[r²SCAN] substitutional Ni on the Si sublattice at the Σ5 (310)/[001] STGB in fluorite CoSi2, substituting on the most open Si site, one solute atom per 0.89 nm² (remark: not checked against measurements): solute binding energy relative to a substitutional site in bulk CoSi2, negative if bound = -1.57 eV
[rev-vdW-DF2] CoSi2(111)/bilayer graphene coincidence interface with Si-terminated CoSi2, C on a Si site, one solute atom per 1.10 nm², matched at 3:7 surface cells, rotated by 10.9°, graphene strained by 0.1% and 0.1% (remark: not checked against measurements; an idealized interface, with no sites tried inside the graphene): impurity segregation energy at the most favourable site with respect to a substitutional lattice site in bulk CoSi2 (negative = exothermic) = -0.56 eV